Q: What does DFT (PBE) give for a (1 1 0) slab of PtRh (P4/mmm) (slab thickness = 7.7 Å) (remark: doubtful: it includes the strain energy of another functional's geometry)?
A: The surface energy per unit area is 2.09 J/m^2.

Q: What does DFT (PBE) give for a (1 1 0) slab of ordered Sc0.5Ga0.25Al0.25N (P4/mmm) (slab thickness = 6.5 Å) (remark: doubtful: it includes the strain energy of another functional's geometry)?
A: The surface energy per unit area is 0.89 J/m^2.

Task: estimate the AM05 result for the (0001) surface of InAl3 (P63/mmc) (12.8 Å film) (remark: doubtful: it includes the strain energy of another functional's geometry).
Answer: surface energy per unit area 0.61 J/m^2

Q: What does DFT (PBEsol) give for a (11-20) slab of ordered HgS0.2Se0.4Te0.4 (R3m) (slab thickness = 4.4 Å)?
A: The surface energy per unit area is 0.13 J/m^2.

Q: What does DFT (PBE) give for a (1 1 0) slab of fluorite-type lanthanum dihydride (Fm-3m) (slab thickness = 7.9 Å) (remark: doubtful: it includes the strain energy of another functional's geometry)?
A: The surface energy per unit area is 0.84 J/m^2.

Q: What does DFT (PBE) give for a (1 0 0) slab of rutile titanium(IV) oxide (slab thickness = 13.9 Å)?
A: The surface energy per unit area is 0.59 J/m^2.
When TiO2 (rutile, P42/mnm) is measured, the mean surface energy is 2.2 J/m² (calorimetry).

Q: What does PET-OMat-S (machine-learned potential) give for a (11-20) slab of NbS (niobium(II) sulfide) (P-6m2) (slab thickness = 9.8 Å)?
A: The surface energy per unit area is 1.05 J/m^2.

Q: What does DFT-LDA give for a (10-11) slab of Ag (metallic silver) (R-3m) (slab thickness = 12.3 Å) (remark: doubtful: it includes the strain energy of another functional's geometry)?
A: The surface energy per unit area is 1.18 J/m^2.
Experiment gives Ag (Fm-3m) a mean surface energy of 1.14 J/m² (crystal-vapour).

Task: estimate the DFT (PBEsol) result for a (0 1 0) slab of Li2ZnGeO4 (lithium zinc orthogermanate) (C2/m) (slab thickness = 5.8 Å).
Answer: surface energy per unit area 1.20 J/m^2

Q: What does PBE+D3(BJ) give for the (11-20) surface of Ga2NAs (P3m1) (3.6 Å film) (remark: doubtful: it includes the strain energy of another functional's geometry)?
A: The surface energy per unit area is 0.49 J/m^2.

Task: estimate the BLYP result for a (0 0 1) slab of orthorhombic nickel monogermanide (Pnma) (slab thickness = 11.5 Å) (remark: doubtful: it includes the strain energy of another functional's geometry).
Answer: surface energy per unit area 0.97 J/m^2

Q: What does SevenNet-0 (machine-learned potential) give for the (11-20) surface of MnB2 (P6/mmm) (6.0 Å film) (remark: not the ground state)?
A: The surface energy per unit area is 2.06 J/m^2.